Within HSE06, FeNb₂V₃ (P6₃/mmc, hexagonal) is found to have a density of states within about 0.4 eV of the Fermi energy of 0.640 states/eV per atom.
Hf4CrN3 (P63/mmc) was studied in WC, where its density of states within about 0.4 eV of the Fermi energy equals 0.497 states/eV per atom, its electron spin polarization in an energy window around EF equals 5.08 % and its maximum atom-resolved spin moment equals 2.369 Bohr magnetons.
Within PBEsol, Mg on the Ag site in a sheet of Ag₂Br₆Tc (1 out of 8) is found to have a density of states within about 0.4 eV of the Fermi energy of 0.796 states/eV per atom.
A neutral vacant O site in AlBaOSr₂ (Pmmm, orthorhombic) (30-atom supercell) was studied in LDA, where its density of states within about 0.4 eV of the Fermi energy equals 0.732 states/eV per atom.